* GeRhTe₃ (R3̄), sheet, 3 ML: r2SCAN+D3(BJ) electron affinity 4.50 eV
* Pd₂TeSe₆ (P3̄1m), (112̄0) face, 13.4-Å-thick slab: r2SCAN+D3(BJ)-ATM electron affinity 5.00 eV
* Sc₂Zn₂O₅ (P3̄m1), (101̄0) face, 8.3-Å-thick slab: DFT-PBEsol electron affinity 4.03 eV
* Ga₆P₂As₃Sb (Cm), (010) face, 17.9-Å-thick slab: DFT-HSE06 electron affinity 3.63 eV
* Ba₂MgSO₆ (Fm3̄m), (110) face, 11.0-Å-thick slab: optB88-vdW electron affinity 3.52 eV
* rock-salt AgCl (Fm-3m), (001) surface, 10.9 Å film: DFT (LDA) electron affinity 5.02 eV [experiment: AgCl (Fm-3m): electron affinity 3 eV]
* NiO₂ (P6₃mc), sheet, 4 ML: DFT (LDA) electron affinity 7.22 eV
* Mn4CuS8 (F-43m), (001) surface, 9.2 Å film: DFT-PBEsol (remark: not the ground state; doubtful) electron affinity 5.39 eV
* RbNiInCl₆ (P312), (112̄0) face, 9.5-Å-thick slab: DFT-r2SCAN electron affinity 4.89 eV
* In₃Ga₂P₂Sb₃ (R3m), (112̄0) face, 8.6-Å-thick slab: DFT-HSE06 electron affinity 3.69 eV
* BaNiF₆ (R3̄m), (112̄0) face, 3.7-Å-thick slab: r2SCAN+rVV10 electron affinity 6.61 eV
* Cs₂AgCuBr₆ (I4/mmm), (100) face, 7.4-Å-thick slab: SOGGA electron affinity 5.42 eV
* Cd2SnO4 (Pbam), (010) surface, 9.9 Å film: DFT (LDA) electron affinity 5.54 eV
* AgZnGaTe₃ (Cm), (010) face, 4.3-Å-thick slab: AM05 electron affinity 3.04 eV
* Pb₃S₂Se (P2₁/m), (010) face, 6.0-Å-thick slab: DFT-r2SCAN electron affinity 2.66 eV
* TiTaO₄ (P2₁/c), (010) face, 9.4-Å-thick slab: r2SCAN+rVV10 electron affinity 4.10 eV
* Cd₄HgS₄Se (R3m), (112̄0) face, 8.3-Å-thick slab: HISS+SOC electron affinity 4.07 eV
* RbNaS (P4/nmm), (100) surface, 4.7 Å film: DFT-PBEsol electron affinity 1.07 eV
* NpI₃ (P6₃/m), (0001) face, 9.1-Å-thick slab: DFT-HSE06 (remark: not the ground state) electron affinity 3.09 eV
* GeSi2 (Pmna), (001) surface, 11.0 Å film, hydrogen-capped: sX-LDA electron affinity 3.78 eV
* SbAt₃ (R3̄), sheet, 1 layer thick: optB88-vdW electron affinity 4.26 eV
* AgCu₂PSe₄ (I4̄2m), (100) face, 14.3-Å-thick slab: DFT (LDA) electron affinity 4.59 eV
* MoO2Cl2, H substituting for O (site 2 of 2) in a sheet, 1 in 8: DFT-r2SCAN electron affinity 6.07 eV
* Zn3SSeTe (Imm2), (100) surface, 4.0 Å film: HSE06@PBE electron affinity 2.98 eV
* Sr₂ZnO₃ (C2/c), (001) face, 17.7-Å-thick slab: DFT-HSE06 electron affinity 1.81 eV
* KCuTe (P-6m2), (11-20) surface, 11.0 Å film: DFT (LDA) electron affinity 2.95 eV
* ThNCl (P4/nmm), (100) face, 12.1-Å-thick slab: optPBE-vdW electron affinity 2.37 eV
* MgZn2WN4 (I-42m), (100) surface, 4.7 Å film: N12 electron affinity 4.94 eV
* CsLuTe₂ (R3̄m), (112̄0) face, 4.4-Å-thick slab: DFT-r2SCAN electron affinity 2.36 eV
* Pb₄S₃Se (P2₁/m), (010) face, 6.3-Å-thick slab: DFT-r2SCAN electron affinity 3.81 eV
* RbLiBr₂ (P4/nmm), (001) face, 9.6-Å-thick slab: HISS electron affinity 1.36 eV
* CaMgS2, (001) film, about 8 Å thick (on the ordered crystal's own axes), with Cd for the outermost Mg: DFT-r2SCAN electron affinity 2.51 eV